{"compound": "lanthanum lutetium oxide (LaLuO3)", "space_group": "P3m1, trigonal", "system": "(11-20) facet, 3.8 Å film", "method": "LAK", "remark": "doubtful: it includes the strain energy of another functional's geometry", "surface energy σ [J/m²]": 1.06}